Computed values

| Crystal | Space group | Case | Theory | Work function φ [eV] |
|---|---|---|---|---|
| Li4Ag11Al | I4/mmm | (111) surface | DFT (r2SCAN) | 4.11 |
| (3 3 1) Heusler ScPt<sub>2</sub>Al surface | - | - | DFT (r2SCAN) | 4.21 |
| (3 1 1) C54 titanium digermanide surface | Fddd | - | DFT (r2SCAN) | 4.32 |
| (0001) SmZr<sub>2</sub>N<sub>3</sub> surface | P-3m1 | - | DFT (r2SCAN) | 3.38 |
| (1 1 2) Ba<sub>2</sub>Pd<sub>3</sub>PtTl<sub>2</sub>In<sub>2</sub> surface | P-4m2 | - | DFT (r2SCAN) | 3.45 |
| (1 0 0) Pd<sub>7</sub>B<sub>4</sub> surface | P2<sub>1</sub>/c | - | DFT (r2SCAN) | 4.82 |
| (01-15) Th<sub>4</sub>Ge<sub>3</sub>Bi surface | R-3m | - | r2SCAN+rVV10 | 3.79 |
| (1 1 1) Ni<sub>3</sub>PtN surface | Pm-3m | - | DFT (r2SCAN) | 5.31 |